Simulation summary

Within r²SCAN, interstitial H in amorphous InGaZnO4 (charge -1, as a hydroxyl whose O is bonded to Zn at 1.93 Å, Ga at 1.96 Å, with the next O 1.58 Å from H) (remark: a learned potential made the glass; this method's wavenumbers just missed their lab check) is found to have a harmonic O-H stretch wavenumber of 3108 cm-1, a O-H bond length of 0.992 Å and a Bader charge of H of 0.61 e.